DFT results

C5Si7 [P3m1], [1-100], [0001] shear strain component = +5.4% by GGA-PBEsol -> theoretical band gap 0.00 eV
Cu3AuMg2 [R-3m], -0.75% (0001) biaxial strain by EAM (force field) -> energy relative to the unstrained cell 0.754 meV/atom, mean in-plane stress, positive in tension -1.017 GPa
SnSiO4 [P-3m1] by GGA-PBEsol -> shear modulus (Hill average) 24.80 GPa, Young's modulus (Hill average) 68.84 GPa, elastic constant C11 131.0 GPa, elastic constant C12 73.12 GPa, elastic constant C13 79.69 GPa
Fe3Mo3ZrSi6 [Cmm2], under an applied pressure of 20 GPa by GGA-PBE (remark: not the ground state) -> magnetic moment 0.41 μB per atom
MoWS2Se2 [P-6m2], +1.5% (0001) biaxial strain by DFT-LDA -> volume 18.6 Å³ per atom
NbTiBa2O6 [P4/mmm] by GGA-PBEsol -> density 6.457 g/cm³, mean distance to the nearest neighbour 2.174 Å, lattice constant a 4.038 Å, lattice constant c 8.065 Å, mean distance from the Nb site to its 6 nearest neighbours 2.018 Å
Ge3Si5 [Pmm2] by PET-OMat-S (machine-learned potential) -> volume 21.5 Å³ per atom
NbTaTiC3 [P-3m1], ordered, space group P-3m1, 0% unlike pairs by rev-vdW-DF2 -> formation energy -0.75 eV per atom
Cd4S3Te [P3m1] by GGA-PBEsol -> volume 27.0 Å³ per atom
Al3NiTi2 [Pmm2] by GGA-PBEsol -> volume 14.5 Å³ per atom
ZnMgO2 [C2/m], uniaxial strain ∥ [010]: +3% by GGA-PBEsol (remark: without LO-TO splitting) -> highest zone-center phonon 560 cm⁻¹
fluorite-type Ga2Au by PET-OMAD-S (machine-learned potential) (remark: without LO-TO splitting) -> highest zone-center phonon 146 cm⁻¹